Simulation summary

compound  symmetry  case  theory  remark  result
NiIrSi<sub>4</sub>  P4/mmm  -  r2SCAN  -  bulk modulus 183 GPa
Li3SbAs2O9  P-3  -  r²SCAN+rVV10  -  density 4.85 g/cm³; energy above competing phases 31 meV/atom; cohesive energy 4.39 eV/atom
Mg<sub>2</sub>FeTa<sub>2</sub>O<sub>8</sub>  C2/c  -  r²SCAN+U  -  density 6.74 g/cm³; energy above competing phases 12 meV/atom
sulvanite-type Cu3TaSe4  P-43m  -  r2SCAN  -  volume 23 Å³ per atom
Cu<sub>2</sub>Sc<sub>2</sub>O<sub>5</sub>  Pna2<sub>1</sub>  (203) facet  r²SCAN+U+rVV10  may be polar  surface energy 1.5 J/m²
Cs4Sc15S18  R-3  no spin  r²SCAN+rVV10  -  formation energy -2.0 eV per atom
InGeI<sub>3</sub>  Pnma  -  HSE06  -  calculated band gap 2.3 eV
RbY<sub>2</sub>ZrO<sub>2</sub>N<sub>2</sub>  R-3m  -  r²SCAN+rVV10  -  calculated band gap 0.0 eV
LiAs3O8  C2/m  -  r²SCAN+rVV10  -  net magnetic moment 0.0 μB per atom
MgCdSn<sub>2</sub>As<sub>4</sub>  I-4  -  r2SCAN  -  shear modulus 25 GPa; Young's modulus 66 GPa
Sr13Bi6O4  Cm  -  r2SCAN  -  formation energy -1.8 eV per atom
GaTaW8Se3S15  P3m1  -  HSE06  -  calculated band gap 1.9 eV
HgSnF<sub>6</sub>  R-3  substitutional Y on the Hg site  the study of a defect in HSE06 (with r²SCAN+rVV10's lattice and size correction)  -  defect's acceptor level by HSE06, above the valence-band top 4.56 eV
HfS<sub>2</sub>  Fd-3m  -  r²SCAN+D4  -  net magnetic moment 0.0 μB per atom
NaYbAlH2F4  P321  -  r2SCAN  -  shear modulus 23 GPa; Young's modulus 61 GPa
Li<sub>2</sub>CaBr<sub>4</sub>  I4/mmm  -  r²SCAN+rVV10  -  volume 25 Å³ per atom
PdIrO4  P2/m  (10-2) surface  r2SCAN  -  work function 6.2 eV
ScGa<sub>7</sub>N<sub>8</sub>  Cm  -  r2SCAN  -  formation energy -0.8 eV per atom
LaPd<sub>5</sub>Hg<sub>2</sub>  I4/mmm  (114) facet  r2SCAN  -  work function 3.9 eV
Sr<sub>19</sub>CuIn<sub>12</sub>  Pm  -  r2SCAN  -  density 4.18 g/cm³; energy above competing phases 42 meV/atom; cohesive energy 2.50 eV/atom; states at Fermi level 0.61 per eV per atom
Na<sub>2</sub>Ir<sub>3</sub>O<sub>8</sub>  C2/m  -  r2SCAN  -  formation energy -1.1 eV per atom
RbInO<sub>2</sub>  R-3m  -  HSE06  -  calculated least direct gap 3.82 eV; density 6.23 g/cm³
CaY<sub>4</sub>W<sub>2</sub>O<sub>12</sub>  C2/m  -  r2SCAN  -  shear modulus 66 GPa; Young's modulus 171 GPa
LuSiBO<sub>5</sub>  P2<sub>1</sub>/c  -  r2SCAN  -  bulk modulus 145 GPa